Sn–O bond cleavage in Sn(CH3)(OH)2-OSn(OH)2CH3 (tin-oxo photoresist cluster model) by H3PO4 in aqueous solution, 3 additional explicit waters, etchant concentration 1 mol/L, via initial coordination of the entering group to the metal by ωB97M-V/SMD//B3LYP-D4 (remark: this method missed its lab check; no saddle was found, so a constrained structure stands in for it; includes the metal's uptake of water; the metal may hold too few waters; forms with a further bridge, which can be much lower, were left out) -> electronic energy of the second saddle point (Sn-O breaking) relative to the separated-reactant asymptote -95.9 kJ/mol
amorphous Ta2O5 with a surface OH concentration of 4.7 per nm², reaction O-H* + O-TaCl4* → (O)2TaCl3* + HCl (later ligand exchange; following O-H* + TaCl5 → O-TaCl4* + HCl; the grafted Ta is bonded to one O of the surface; one surface proton has also moved), surface cell area 1.27 nm² by rev-vdW-DF2//r2SCAN+rVV10 (remark: not checked against measurements; includes a rearrangement after desorption; may be largely strain; one patch of a glass that a learned potential made) -> desorption energy of the gaseous product 0.03 eV
transition state of the gas-phase ligand exchange Mo((CH3)3CN)2(N(CH3)2)2 + SiH2Cl2 → Mo((CH3)3CN)2(N(CH3)2)Cl + SiH2ClN(CH3)2, singlet-state reaction by ωB97X-D3(BJ) -> Mo-N distance (breaking bond) 2.22 Å, Mo–N Mayer BO (bond being broken) 0.38, Si-Cl distance (breaking bond) 2.27 Å, Si–Cl Mayer BO (bond being broken) 0.75, r(Mo–Cl) for the bond being formed 2.75 Å, Mo–Cl Mayer bond order (forming bond) 0.42
decomposition of Si2Cl6* into SiCl2SiCl3* and Cl* over Si-terminated C54 TiSi2(111) with CH3 preadsorbed at 8.8 × 10¹⁴ cm⁻², 1.36 nm² surface supercell by RPBE//rev-vdW-DF2 (remark: the surface itself rearranges; may include a further rebuilding of the surface; the barrier may be too low, as DFT didn't follow the whole path; the reactant is unbound in this method, so this means little) -> activation barrier relative to the adsorbed reactant 2.50 eV
transformation of SnF3(OSi(OH)3) into Si(OH)4 and SnF3Cl by reaction with HCl under aqueous conditions, undissociated species, c = 1 mol/L, pure H2O as implicit solvent only by LC-ωPBE-D3(BJ)/SMD//B3LYP-D4 (remark: checked against only a few measurements) -> G(products) − G(reactants) at 25 °C -48.4 kJ/mol
HfH2F2 + H2 → HfH3F + HF (gas-phase protonolysis) by r2SCAN-D4//ωB97X-D3(BJ) (remark: the same calculation in ωB97M-V missed its lab check on transition metals' reaction enthalpies) -> molar reaction enthalpy ΔrH at T = 298 K 243.8 kJ/mol
N adatom on N-precovered (2.0 per nm²), Si-terminated NbSi2(10-12), 1.53 nm² surface supercell by rev-vdW-DF2 (remark: the surface itself rearranges; the search may have missed a lower arrangement of the layer) -> minimum adsorbate–surface N–Si distance 1.74 Å, minimum adsorbate–surface N–Nb distance 2.17 Å
Ru(tmm)(CO)3 adsorbed on Ru(10-15) precovered with 8.9 CO per nm², 1.69 nm² cell, tmm: trimethylenemethane by r2SCAN+rVV10//rev-vdW-DF2 (remark: the same calculation in rev-vdW-DF2 missed its lab check on clean surfaces; an adsorbed state may be short-lived) -> adsorption energy E_ads (negative = bound) -3.65 eV
single Ga adatom on TiN(111) with 1 ML of O occupying the sites of the next N layer by transition-state theory on RPBE with r2SCAN+rVV10's prefactor (remark: the same calculation in r2SCAN+rVV10 missed its lab check on barriers; an idealized termination; only a scale, as the barrier is under 3 kT) -> Γ_hop per path in the easiest direction at 25 °C 6e+11 s⁻¹, Γ_hop per path in the easiest direction at 100 °C 7.3e+11 s⁻¹, Γ_hop per path in the easiest direction at 250 °C 9.1e+11 s⁻¹, Γ_hop per path in the easiest direction at 400 °C 1e+12 s⁻¹
rutile germanium(IV) oxide (space group P42/mnm, No. 136), aluminum-silicon pair (Al_Ge–Si_Ge), most favourable atomic arrangement for each defect charge by DFT-HSE06 (remark: not checked against measurements) -> formation energy relative to the unstrained crystal at -1.5% hydrostatic volume strain, charge -1, Fermi energy at the valence band edge -112 meV, formation energy relative to the unstrained crystal at +1.5% hydrostatic volume strain, charge -1, Fermi energy at the valence band edge 104 meV, strain-induced shift in formation energy under -2% in-plane biaxial strain on (001), q = -1, EF = E_VBM -148 meV, strain-induced shift in formation energy under +2% in-plane biaxial strain on (001), q = -1, EF = E_VBM 117 meV, formation energy relative to the unstrained crystal at -1% strain under [100] uniaxial stress, charge -1, Fermi energy at the valence band edge -11 meV, formation energy relative to the unstrained crystal at +1% strain under [100] uniaxial stress, charge -1, Fermi energy at the valence band edge 25 meV
non-crystalline In–Ga–Zn oxide with [In]:[Ga]:[Zn] = 1:1:2, O atom (bonded to 2 Ga; 3.14 Å from the defect) at an O vacancy holding one H (charge +1; as H on metal; the missing O was bonded to 1 In and 2 Zn; nearest metals Zn at 1.9 Å, Zn at 1.9 Å, In at 2.8 Å, Ga at 3.2 Å and Ga at 3.4 Å) by DFT-r2SCAN (remark: such values missed their lab check; a learned potential made the glass; the sign means little, as η is near 1) -> nuclear quadrupole coupling constant C_Q of ¹⁷O 4.63 MHz, electric field gradient asymmetry parameter 0.91
uncharged 180° wall between polar domains in SnS-structured monolayer GeS, at +4% strain along the armchair axis with the other axis held, started between two rows, two walls per 10 cells by DFT-PBEsol (remark: not checked against measurements; the wall may be at a saddle, and functionals differ widely) -> σDW (negative if stripe domains are more stable) 90.88 meV/Å, DW width, steepest-gradient estimate between rows 3.7 Å, maximum polar displacement within a domain as a fraction of the single-domain value 1.01
alpha-aluminum(III) oxide, carbon-gallium pair (C_O–Ga_Al), charge -1, spin 1/2, about C1 symmetry, nucleus: O with 3 Al at 1.85 to 1.93 Å and 1 Ga at 1.94 Å, 3.01 Å from the atom with the most spin by DFT-HSE06 -> ¹⁷O isotropic hyperfine coupling constant -9.12 MHz, anisotropic ¹⁷O hyperfine coupling constant b (A∥ = a + 2b) -2.59 MHz, eQV_zz/h at the ¹⁷O nucleus 2.32 MHz, asymmetry parameter η 0.77, atomic spin population (Voronoi partitioning) 0.014 electrons, spin-up minus spin-down s occupation in the atom's PAW sphere 0.001 electrons
bare Co(0001) surface, surface Co atom (bonded to 9 Co, and to Si of the adsorbate; level with the adsorbate-free surface's top heavy atom; one of 2 alike) beside the adsorbed product of the step SiH2Cl* → SiH2* + Cl* (earlier: SiH2Cl2 dissociates at its bond to Cl), coverage 1.19 × 10¹⁴ cm⁻² by r2SCAN ΔSCF on r2SCAN+rVV10 geometries (remark: its lab check passed, but had no case like this; the product may have lower forms; about the mean of a spin-split line) -> Co 2p3/2 BE shift from the substrate signal -0.05 eV, initial-state component of the Co 2p3/2 binding energy shift with respect to the substrate line -0.13 eV, final-state contribution to the Co 2p3/2 core-level shift relative to the substrate peak 0.08 eV
hafnium zirconate (HfZrO4) (space group Pc, No. 7), aluminum-lanthanum pair (Al_Zr–La_Zr), polar orthorhombic phase, Hf and Zr in alternate (001) planes, charge -1, spin 1/2, about C1 symmetry, nucleus: O with 1 Al at 1.87 Å, 1 O at 2.09 Å, 1 Hf at 2.12 Å and 1 La at 2.46 Å, 2.09 Å from the atom with the most spin by DFT-HSE06 (remark: this charge is never the stable one) -> ¹⁷O isotropic hyperfine coupling constant -73.8 MHz, anisotropic ¹⁷O hyperfine coupling constant b (A∥ = a + 2b) -72.4 MHz, eQV_zz/h at the ¹⁷O nucleus -6.82 MHz, asymmetry parameter η 0.79, atomic spin population (Voronoi partitioning) 0.443 electrons, spin-up minus spin-down s occupation in the atom's PAW sphere 0.012 electrons
single Zr adatom on bare α-quartz SiO2(0001), closed by siloxane bridges by r2SCAN+rVV10 (remark: this method missed its lab check on metal adatoms) -> Ead, free-atom reference (negative for exothermic adsorption) -0.445 eV
non-crystalline In–Ga–Zn oxide with [In]:[Ga]:[Zn] = 2:3:1, In atom (bonded to 5 O; 2.59 Å from the defect) at interstitial H (charge -1; as a hydroxyl; nearest metals In at 2.6 Å, Ga at 2.6 Å, In at 2.7 Å, Ga at 2.8 Å and In at 2.8 Å) by DFT-r2SCAN (remark: not checked against measurements; a learned potential made the glass; metals trap two of the electrons, and in HSE06 such forms are almost never as stable as charge +1; includes a lasting rearrangement of the glass; without the cell's charged background, about 0.2 eV higher per unit of positive charge; with the core hole its sign may differ) -> initial-state In 1s core-level binding energy shift relative to the In average in the defect-free film -0.37 eV, initial-state In 1s core-level binding energy shift relative to the same atom in the defect-free structure -0.26 eV
otherwise H-covered Si(110), those unreacted Si-H bonds that were held in place (6 per cell) around the step BCl3(g) → BCl2* + Cl* (at two bonded surface atoms (bare Si and bare Si)), 1.3 nm² cell by finite-field PBEsol (remark: not checked against measurements; the product may have lower forms; each bond is taken as a local mode) -> total IR intensity of their stretching modes after the reaction step (electric field normal to the surface) 27 km/mol
4H-SiC (space group P63mc), S on Si's site, 4H polytype, charge -1, spin 1/2, on the quasi-cubic site of Si, about Cs symmetry, nucleus: S with 3 C at 1.87 to 1.92 Å, part of the defect, 1.91 Å from the atom with the most spin by PBEsol on HSE06 geometries (remark: the isotropic part lacks core polarization) -> ³³S hfcc a_iso 615 MHz, ³³S axial hyperfine coupling constant b (where A∥ = a + 2b) 6.92 MHz
the gas-phase dissociative electron attachment e⁻ + Ta(NEt)I3 → Ta(NEt)I2⁻ + I by CCSD(T)//ωB97X-D3(BJ) (remark: not checked against measurements; a ground state's spin is unsure) -> thermodynamic threshold (T = 0 K) 1.91 eV
Si(OEt)4 adsorbed on bare hexagonal La2O3(0001), coverage 0.83 per nm², intact by ωB97M-V//r2SCAN+rVV10 (remark: not checked against measurements) -> adsorption energy (negative if bound) -2.59 eV
additional rhodium atom in the amorphous GeO2 matrix, in charge state +1, mean value across supercells by DD-PBE0 on r2SCAN geometries (remark: not checked against measurements; a learned potential made the glass) -> effective migration barrier over 10 Å, measured from the lowest site 1.21 eV
non-crystalline In–Ga–Zn oxide with [In]:[Ga]:[Zn] = 1:3:2, O atom (bonded to 2 Ga and 2 Zn; to 1 Ga and 2 Zn without the defect; 3.88 Å from the defect) at interstitial H (charge -1; as a hydroxyl; nearest metals Ga at 2.5 Å, Zn at 2.5 Å, Zn at 2.6 Å, Ga at 2.7 Å and In at 2.9 Å) by LAK on r2SCAN geometries (remark: such values missed their lab check; a learned potential made the glass; metals trap two of the electrons, and in HSE06 such forms are almost never as stable as charge +1; includes a lasting rearrangement of the glass) -> nuclear quadrupole coupling constant C_Q of ¹⁷O 2.68 MHz
sulfur substituted on a Si site at the CSL interface between C54-type TiSi2(001) and N-terminated wurtzite AlN(000-1), 1 solute atom/0.79 nm², supercell matching 4:9 surface cells, rotation θ = 0.1°, ε(AlN) = 2.5%, 1.9%, with a < b < c by DFT-PBEsol (remark: not checked against measurements; an idealized interface, with no sites tried inside the AlN) -> lowest segregation energy, referenced to a substitutional site in bulk TiSi2 (negative values favour segregation) -0.58 eV